* T-phase (P42/nmc) HfO2 (001) film with 6 layers of metal ions and vacuum on both sides, reference cell for hkl: 3.6 × 3.6 × 5.2 Å, adsorbate loading per face: 2 HCl per 25 Å²: PBEsol on r²SCAN+rVV10 geometries (remark: not checked against measurements; sensitive to the arrangement of H) magnitude of the difference between its faces' vacuum levels 0.01 eV
* freestanding ZrO2 membrane with (011) faces and 8 cation layers, derived from the monoclinic P21/c polymorph, 38 Å² surface cell, 1 O swapped for NH on each of the top and bottom faces: LDA on r²SCAN+rVV10 geometries (remark: not checked against measurements; sensitive to the arrangement of H) magnitude of the difference between its faces' vacuum levels 0.00 eV
* freestanding Hf0.5Zr0.5O2 membrane with (111) faces and 5 cation layers, derived from the monoclinic P21/c polymorph, alternating Hf and Zr planes, 4 O replaced by NH per 49 Å² cell on each surface: LDA on r²SCAN+rVV10 geometries (remark: not checked against measurements; sensitive to the arrangement of H) magnitude of the difference between its faces' vacuum levels 0.03 eV